We ran r2SCAN+rVV10 on Sn4Se7S (R3m) (remark: doubtful) and found that its hole effective mass (harmonic mean over directions) is 0.758 m₀.
We ran HLE16 on Y2VBiO8 (I-4m2) (remark: doubtful) and found that its hole effective mass (harmonic mean over directions) is 6.256 m₀.
We ran rVV10 on YInBr6 (C2, no. 5) (remark: doubtful) and found that its hole effective mass (harmonic mean over directions) is 1.450 m₀.
When Mg4S3O5 (R3) is calculated with LMBJ (remark: doubtful), the hole effective mass (harmonic mean over directions) is 3.594 m₀.